Computed values

formula; symmetry; system; functional; remark; result
FePSe; Immm, #71; -; DFT-HSE06; -; maximum atom-resolved spin moment 2.927 μB
C20H10Br8O4; P-1; -; rVV10; without LO-TO splitting; highest-frequency Γ mode without LO–TO splitting 3124 1/cm
RuMnLaP2; F222, #22; -; DFT-PBEsol; -; E_f -1.1 eV per atom
FeKO3; Pm-3m, #221; uud spin arrangement; DFT-PBEsol; -; "DOS near EF (about ±0.4 eV) 0.620 states/eV per atom; spin polarisation of the electronic states near the Fermi level -10.39 %; maximum atom-resolved spin moment 2.404 μB; relative energy ΔE (FM start = 0) 151.3 meV per Fe atom"